RPBE on rescaled r2SCAN geometries run on Al [Fm-3m], H-H pair (interstitial H), 108-site supercell, 2.79 Å apart, sharing 1 host neighbour, each H beside 4 Al (remark: not checked against measurements; takes r2SCAN's k-mesh correction, which is too large for this functional) finished: binding energy Eb (positive values indicate an attractive interaction) = -0.030 eV
r2SCAN + spin-orbit coupling run on B2 C1 Lu1 [Pbam], crystal structure from r2SCAN, cell edges c, a, b in order of increasing length finished: areal ballistic conductance for transport normal to the (001) plane = 0.522 ×10¹⁵ S/m², areal ballistic conductance for transport normal to the (100) plane = 0.374 ×10¹⁵ S/m², areal ballistic conductance for transport normal to the (010) plane = 0.300 ×10¹⁵ S/m², areal ballistic conductance for transport normal to the (110) plane = 0.370 ×10¹⁵ S/m², areal ballistic conductance for transport normal to the (101) plane = 0.488 ×10¹⁵ S/m², areal ballistic conductance for transport normal to the (011) plane = 0.479 ×10¹⁵ S/m²
DFT-r2SCAN run on wurtzite AlN with Sc on 50% of the cation sites, (0001) film at -3% biaxial strain, one quasi-random Al24Sc24N48 cell, lowest unconstrained path found for polarization reversal in 48 formula units (remark: not checked against measurements) finished: transition-state energy for polarization switching, relative to the initial polar state = 62.8 meV per formula unit
HSE06 ΔSCF on r2SCAN+rVV10 geometries run on OH-terminated α-cristobalite SiO2(101) bearing 4.9 single Si–OH groups per square nanometer, Cl atom (in Cl3Si; bonded to Si; one of 3 alike) of the adsorbed product of the step O-SiMe3* + SiCl4 → O-SiCl3* + SiMe3Cl (earlier: SiMe3(NMe2) binds at O-H and loses NMe2 as HNMe2), at a coverage of 0.61/nm² (remark: its lab check passed, but had no case like this; the product may have lower forms) finished: Cl 2p3/2 core-electron binding energy (CEBE) from the adsorbate-free substrate's vacuum level on a scale anchored to one measured line = 206.25 eV
DFT-r2SCAN run on tungsten(VI) oxide [P21/c], As interstitial (As_i) finished: QTAIM charge of the As atom with the defect in the +3 charge state = 1.89 e
DFT-r2SCAN run on amorphous In-Ga-Zn oxide (In:Ga:Zn = 1:3:2), O atom (bonded to 1 In, 1 Ga and 1 Zn; 2.21 Å from the defect) at interstitial H (charge -1; as a hydroxyl; nearest metals Zn at 2.4 Å, Zn at 2.5 Å, Ga at 2.5 Å, Zn at 2.8 Å and In at 3.1 Å) (remark: such values missed their lab check; a learned potential made the glass; metals trap two of the electrons, and in HSE06 such forms are almost never as stable as charge +1; includes a lasting rearrangement of the glass) finished: ¹⁷O NMR quadrupolar coupling parameter C_Q = 4.23 MHz, ηQ = 0.32
r2SCAN + T-matrix and Boltzmann transport run on zinc-blende silicon carbide, H interstitial (H_i), charge state -1, free-carrier scattering neglected, defect concentration 1 × 10²⁰ cm⁻³, T = 300 K, RTA (remark: this method missed its lab check on dopants that give free carriers; the defect's scattering is probably a little low; may not be converged in the phonon mesh) finished: phonon frequency at 50% cumulative lattice thermal conductivity = 3.8 THz, Λph at 50% cumulative κph = 1100 nm
r2SCAN+rVV10 run on polar orthorhombic (Pca21) HfO2 with Sc on 6.25% of the cation sites and compensating vacancies on 1.56% of the O sites, (001) film at +3% biaxial strain, one quasi-random Hf30Sc2O63 cell (remark: not checked against measurements) finished: average low-frequency dielectric constant at constant strain = 24.7, ε⊥ (static, normal to the film plane, fixed strain) = 25.2, mean optical dielectric constant = 4.67, static dielectric constant for E ∥ a (long axis), clamped cell = 20.3, clamped static relative permittivity along b = 28.6, static dielectric constant along the polar c axis at fixed strain = 25.2
rev-vdW-DF2//r2SCAN+rVV10 run on clean TiN(100), reaction [C4H9S]* + MoCl5 → Cl* + [C4H9S]MoCl4* at a full inhibitor layer of butanethiol (bound by BuSH → C4H9S* + ½ H2; 5.6 per nm²), 1.78 nm² periodic slab model (remark: not checked against measurements; in the adsorbed product the ligand only bridges to the surface; other bonds change too; the reference layer relaxed to a lower form) finished: reaction energy from the separated reactants to the adsorbed products = 0.86 eV
B3LYP-D4/C-PCM run on the intermediate in the aqueous oxidation of the Ga-Sb bond of Ga(OH)2(H2O)-SbH2 (a cluster model of GaSb) by H2O2, 3 further explicit waters, etchant at 1 mol/L, multistep oxidation; at this point: with the bond whole and a new group other than water on the metal finished: length of the Ga–Sb bond to the leaving group = 2.620 Å
DFT (LDA) run on monolayer SnSe (SnS type), -2% strain in the AC direction, ZZ lattice constant fixed, relaxed from a polar geometry (remark: not checked against measurements; it has no polar well) finished: calculated VBM–CBM gap = 0.41 eV
HSE06 on r2SCAN+rVV10 geometries run on polar o-phase of Hf0.5Zr0.5O2 (Pca2_1) with Sn substituting 6.25% of the cations and 3.12% of the O sites left vacant without charge compensation, mechanically free, single SQS configuration Hf15Zr15Sn2O62, uniform polarization flip, spacer layers turn polar and polar layers turn into spacers (remark: not checked against measurements) finished: transition-state energy for polarization switching, relative to the initial polar state = 62.0 meV per formula unit